Computed values

compound	space group	system	theory	remark	result
VWS2Te2	P3m1	-	r2SCAN+rVV10+SOC	-	mean density of states in a window of roughly ±0.2 eV centred on EF 0.188 states/eV per atom; largest atomic spin magnetic moment 1.069 Bohr magnetons; maximum absolute m_orb over all atomic sites 0.015 Bohr magnetons
ordered Sn₀.₅Si₀.₅O₂	Cmmm	+2% biaxial strain in the (010) plane	rigid-ion Morse (force field)	-	cell volume per atom 10.4 Å³/atom
Na₃CrMo₂O₆	C2/m	-	HSE06 hybrid DFT	not the ground state	cell volume per atom 10.3 Å³/atom
Ti₃Mo₃IrAl	R3	-	PET-MAD-S 1.6 (machine-learned potential)	without LO-TO splitting	highest phonon wavenumber at q = 0 (without LO–TO splitting) 333 cm-1